Task: estimate the r2SCAN result for Ba2Au4Ge3Sb (P-4m2).
Answer: reflectivity for light of wavelength 450 nm 49 %, reflectivity for light of wavelength 550 nm 47 %, reflectivity for light of wavelength 633 nm 48 % and reflectivity for light of wavelength 650 nm 50 %

Q: What does r2SCAN give for Zn8Au6Sc (#148)?
A: The reflectivity for light of wavelength 450 nm is 64 %, the reflectivity for light of wavelength 550 nm is 59 %, the reflectivity for light of wavelength 633 nm is 56 % and the reflectivity for light of wavelength 650 nm is 56 %.

Q: What does r2SCAN give for Ga12NbMg6 (#148)?
A: The reflectivity for light of wavelength 450 nm is 75 %, the reflectivity for light of wavelength 550 nm is 76 %, the reflectivity for light of wavelength 633 nm is 78 % and the reflectivity for light of wavelength 650 nm is 78 %.

Task: estimate the r2SCAN result for Co2WTi3 (#123).
Answer: reflectivity for light of wavelength 450 nm 54 %, reflectivity for light of wavelength 550 nm 53 %, reflectivity for light of wavelength 633 nm 52 % and reflectivity for light of wavelength 650 nm 52 %

Task: estimate the r2SCAN result for LaPt2SnSi (P4/nmm).
Answer: reflectivity for light of wavelength 450 nm 42 %, reflectivity for light of wavelength 550 nm 50 %, reflectivity for light of wavelength 633 nm 54 % and reflectivity for light of wavelength 650 nm 54 %

Q: What does r2SCAN give for Al3RhTa2 (#194)?
A: The reflectivity for light of wavelength 450 nm is 50 %, the reflectivity for light of wavelength 550 nm is 48 %, the reflectivity for light of wavelength 633 nm is 51 % and the reflectivity for light of wavelength 650 nm is 52 %.

Task: estimate the r2SCAN result for ScGa7 (Fm-3m).
Answer: reflectivity for light of wavelength 450 nm 80 %, reflectivity for light of wavelength 550 nm 80 %, reflectivity for light of wavelength 633 nm 83 % and reflectivity for light of wavelength 650 nm 84 %

Q: What does r2SCAN give for Rh5V (#65)?
A: The reflectivity for light of wavelength 450 nm is 76 %, the reflectivity for light of wavelength 550 nm is 77 %, the reflectivity for light of wavelength 633 nm is 77 % and the reflectivity for light of wavelength 650 nm is 77 %.